{"compound": "gas-phase dissociation SnMe⁻ → Sn⁻ + CH3", "method": "ωB97M-V//ωB97X-D3(BJ)", "remark": "not checked against measurements", "ΔE of dissociation at 0 K [eV]": 1.97}
{"compound": "gas-phase elimination of atomic oxygen from W(O)H⁺ yielding WH⁺", "method": "ωB97M-V//ωB97X-D3(BJ)", "remark": "not checked against measurements", "ΔE of dissociation at 0 K [eV]": 7.09}
{"compound": "gas-phase dissociation ZnCl(NEt2)⁺ → Zn(NEt2) + Cl⁺", "method": "ωB97M-V//ωB97X-D3(BJ)", "remark": "not checked against measurements", "ΔE of dissociation at 0 K [eV]": 9.99}
{"compound": "gas-phase dissociation SiMe3Br⁺ → SiMe2Br⁺ + CH3", "method": "ωB97M-V//ωB97X-D3(BJ)", "remark": "not checked against measurements", "ΔE of dissociation at 0 K [eV]": 0.84}
{"compound": "gas-phase dissociation Al(allyl)Me2⁻ → Al(allyl)Me + CH3⁻", "method": "ωB97M-V//ωB97X-D3(BJ)", "remark": "not checked against measurements; the ion is at best metastable", "ΔE of dissociation at 0 K [eV]": 3.39}
{"compound": "the gas-phase dissociation HCN⁺ → CN⁺ + H", "system": "parent molecule: hydrogen cyanide", "method": "ωB97M-V//ωB97X-D3(BJ)", "remark": "not checked against measurements", "ΔE of dissociation at 0 K [eV]": 6.11}
{"compound": "Sb⁺ + I dissociation channel of isolated SbI⁺", "method": "ωB97M-V//ωB97X-D3(BJ)", "remark": "not checked against measurements; an atom's spin-orbit lowering may be too small", "ΔE of dissociation at 0 K [eV]": 2.57}
{"compound": "reaction PdS⁻(g) → Pd(g) + S⁻(g)", "method": "ωB97M-V//ωB97X-D3(BJ)", "remark": "not checked against measurements; unsure, as CCSD(T) disagrees", "ΔE of dissociation at 0 K [eV]": 2.07}
{"compound": "bond cleavage in isolated Mo(CO)6⁻ giving Mo(CO)5⁻ + CO", "method": "ωB97M-V//ωB97X-D3(BJ)", "remark": "not checked against measurements", "ΔE of dissociation at 0 K [eV]": 0.09}
{"compound": "CHI + Cl⁺ dissociation channel of isolated CHClI⁺", "method": "ωB97M-V//ωB97X-D3(BJ)", "remark": "not checked against measurements; a ground state's spin is unsure", "ΔE of dissociation at 0 K [eV]": 8.73}
{"compound": "gas-phase dissociation SnHMe2⁻ → SnMe2⁻ + H", "method": "ωB97M-V//ωB97X-D3(BJ)", "remark": "not checked against measurements", "ΔE of dissociation at 0 K [eV]": 2.84}
{"compound": "gas-phase elimination of atomic chlorine from HfCl3(NCO)⁺ yielding HfCl2(NCO)⁺", "method": "ωB97M-V//ωB97X-D3(BJ)", "remark": "not checked against measurements", "ΔE of dissociation at 0 K [eV]": 1.76}
{"compound": "gas-phase dissociation GeF(dmamp)⁺ → GeF + dmamp⁺ (rearranged)", "system": "dmamp: 1-dimethylamino-2-methyl-2-propoxo", "method": "ωB97M-V//ωB97X-D3(BJ)", "remark": "not checked against measurements", "ΔE of dissociation at 0 K [eV]": 1.24}
{"compound": "gas-phase dissociation GaMe2(OEt)⁻ → GaMe(OEt) + CH3⁻", "method": "ωB97M-V//ωB97X-D3(BJ)", "remark": "not checked against measurements; the ion is at best metastable", "ΔE of dissociation at 0 K [eV]": 3.14}
{"compound": "O⁻ + RuH dissociation channel of isolated Ru(O)H⁻", "method": "ωB97M-V//ωB97X-D3(BJ)", "remark": "not checked against measurements; unsure, as CCSD(T) disagrees; a ground state's spin is unsure", "ΔE of dissociation at 0 K [eV]": 4.61}
{"compound": "Br⁻ + SnF dissociation channel of isolated SnFBr⁻", "method": "ωB97M-V//ωB97X-D3(BJ)", "remark": "not checked against measurements", "ΔE of dissociation at 0 K [eV]": 1.58}
{"compound": "gas-phase dissociation AlH2(NEt2)⁻ → AlH(NEt2)⁻ + H", "method": "ωB97M-V//ωB97X-D3(BJ)", "remark": "not checked against measurements; the ion is at best metastable", "ΔE of dissociation at 0 K [eV]": 2.42}
{"compound": "NH2⁻ loss from ZrF(NH2)⁻ to form ZrF in the gas phase", "method": "ωB97M-V//ωB97X-D3(BJ)", "remark": "not checked against measurements; a ground state's spin is unsure", "ΔE of dissociation at 0 K [eV]": 4.35}
{"compound": "gas-phase fragmentation of precursor ion SiCl2(NH3)⁺ to product ion SiCl2⁺ and neutral NH3", "method": "ωB97M-V//ωB97X-D3(BJ)", "remark": "not checked against measurements", "ΔE of dissociation at 0 K [eV]": 2.60}
{"compound": "the gas-phase dissociation Ge(NMe2)4⁺ → Ge(NMe2)3⁺ + NMe2", "method": "ωB97M-V//ωB97X-D3(BJ)", "remark": "not checked against measurements", "ΔE of dissociation at 0 K [eV]": 1.52}
{"compound": "Re(NH2) + O⁺ dissociation channel of isolated ReO(NH2)⁺", "method": "ωB97M-V//ωB97X-D3(BJ)", "remark": "not checked against measurements", "ΔE of dissociation at 0 K [eV]": 12.32}
{"compound": "gas-phase reaction IrO2H2⁻ → IrO2H⁻ + H", "method": "ωB97M-V//ωB97X-D3(BJ)", "remark": "not checked against measurements; a ground state's spin is unsure", "ΔE of dissociation at 0 K [eV]": 1.74}
{"compound": "gas-phase reaction RuF2(CO)2⁻ → RuF(CO)2⁻ + F", "method": "ωB97M-V//ωB97X-D3(BJ)", "remark": "not checked against measurements; unsure, as CCSD(T) disagrees", "ΔE of dissociation at 0 K [eV]": 4.19}
{"compound": "gas-phase dissociation Ni(dmamp)⁺ → Ni + dmamp⁺ (rearranged)", "system": "dmamp: 1-dimethylamino-2-methyl-2-propoxo", "method": "ωB97M-V//ωB97X-D3(BJ)", "remark": "not checked against measurements; the double hybrid and the other functionals disagree", "ΔE of dissociation at 0 K [eV]": 2.02}
{"compound": "O⁻ + GaBr dissociation channel of isolated GaOBr⁻", "method": "ωB97M-V//ωB97X-D3(BJ)", "remark": "not checked against measurements; unsure, as CCSD(T) disagrees", "ΔE of dissociation at 0 K [eV]": 3.35}
{"compound": "the gas-phase dissociation AlHBr2⁺ → AlHBr + Br⁺", "method": "ωB97M-V//ωB97X-D3(BJ)", "remark": "not checked against measurements", "ΔE of dissociation at 0 K [eV]": 5.71}
{"compound": "the gas-phase dissociation SeCl(SH)⁻ → Se(SH)⁻ + Cl", "method": "ωB97M-V//ωB97X-D3(BJ)", "remark": "not checked against measurements", "ΔE of dissociation at 0 K [eV]": 2.28}
{"compound": "the gas-phase dissociation Co(CO)3⁺ → Co(CO)2 + CO⁺", "method": "ωB97M-V//ωB97X-D3(BJ)", "remark": "not checked against measurements; the double hybrid and the other functionals disagree; unsure, as CCSD(T) disagrees", "ΔE of dissociation at 0 K [eV]": 8.49}
{"compound": "gas-phase dissociation Zr(NH2)(NMe2)2⁻ → Zr(NMe2)2⁻ + NH2", "method": "ωB97M-V//ωB97X-D3(BJ)", "remark": "not checked against measurements", "ΔE of dissociation at 0 K [eV]": 4.16}
{"compound": "gas-phase fragmentation reaction [FeH(CO)]⁺ → [CO]⁺ + FeH", "method": "ωB97M-V//ωB97X-D3(BJ)", "remark": "not checked against measurements", "ΔE of dissociation at 0 K [eV]": 7.69}
{"compound": "the gas-phase dissociation MoO2Br⁺ → MoOBr + O⁺", "method": "ωB97M-V//ωB97X-D3(BJ)", "remark": "not checked against measurements", "ΔE of dissociation at 0 K [eV]": 10.52}
{"compound": "gas-phase dissociation TeCl(OMe)⁺ → TeCl + OCH3⁺ (rearranged)", "method": "ωB97M-V//ωB97X-D3(BJ)", "remark": "not checked against measurements", "ΔE of dissociation at 0 K [eV]": 0.96}